First-principles data

trigonal Zn₈Te₇S (P3m1) / DFT-PBEsol (remark: doubtful) / mean electronic relative permittivity: 8.580 / mean lattice thermal conductivity at 300 K: 8.447 W/(m K) / lattice thermal conductivity across the c axis at 300 K: 8.311 W/(m K) / lattice thermal conductivity along the c axis at 300 K: 8.718 W/(m K) / mean lattice thermal conductivity at 300 K with a single isotope of each element: 8.693 W/(m K) / long-wavelength refractive index (mean over directions): 2.929